Computed values

At the SCAN+rVV10 level, 1T-SSeTi shows a density of states within about 0.2 eV of the Fermi energy of 0.168 states/eV per atom and a mean Fermi velocity ⟨vF⟩ of 2.803 10⁵ m/s.